Crystal; Symmetry; Case; Functional; Remark; Result; experiment
Ge4S2SeTe; Cm; -; RPBE; doubtful: it relaxed to a cell whose proportions differ from the given one's by over 8%; mean atomic volume 25.8 Å³/atom; -
GaInS₂; -; isolated sheet, -1.5% uniaxial strain in its plane, at right angles to a shortest lattice vector; MACE-MPA-0 (machine-learned potential); -; "elastic strain energy 1.185 meV per atom; 2D uniaxial stress σ (positive in tension) -0.799 N/m"; -
W2SeTe3; P3m1; at 1.5 GPa; PBE; -; theoretical VBM–CBM gap 0.54 eV; -
calcium diazenide; #139; -; AM05; -; "D(E) averaged from about 0.2 eV below to about 0.2 eV above EF 0.455 states/eV per atom; average band velocity magnitude at EF 5.376 10⁵ m/s"; -
manganese telluride; #225; -; PBE; not the ground state; "spin polarization around the Fermi energy -35.70 %; maximum local spin moment 3.797 μB"; MnTe (NiAs type, P63/mmc): ordered moment 5 μB (for Mn)
CrP; I4/mmm; -; TPSS; -; "D(E) averaged from about 0.4 eV below to about 0.4 eV above EF 0.437 states/eV per atom; maximum local spin moment 2.470 μB"; -
CdAuMg₂; #225; -; PBEsol; -; "elastic stiffness coefficient c44 52.31 GPa; Voigt-Reuss-Hill Poisson ratio ν_VRH 0.349"; -
SiO2; Ima2; -1.6% biaxial strain in the (001) plane; PET-MAD-S 1.6 (machine-learned potential); -; "elastic strain energy 3.226 meV per atom; mean biaxial stress (tension positive) -1.824 GPa"; -